[DFT-HSE06] Ta2CoAl3 (R-3m): B0 = 189 GPa